First-principles data

orthorhombic Ti2Sc6O13 (space group Amm2)
functional: LDA
mean atomic volume: 12.3 Å³ per atom

(001)-oriented tetragonal GaIn2LiAs2Se2 surface (space group P-4m2)
functional: r2SCAN+rVV10
remark: may be polar
surface formation energy: 0.96 J m⁻²